First-principles data

The ligand transfer F* + Si(CH3)3(NMe2) → NMe2* + SiF(CH3)3, which hands NMe2 to a top Hf atom (originally bonded to 6 F) on HfF4(100) (1.52 nm² cell) was studied in r2SCAN+rVV10, where its nitrogen-hafnium distance in the transition-state geometry, for the bond that forms equals 2.12 Å, its silicon-fluorine distance in the transition-state geometry, for the bond that forms equals 1.88 Å, its Si-N separation at the saddle point (bond broken in the reaction) equals 2.41 Å, its F-Hf separation at the saddle point (bond broken in the reaction) equals 2.09 Å and its ω_imag at the TS, lower bound on its absolute value equals 158 cm-1.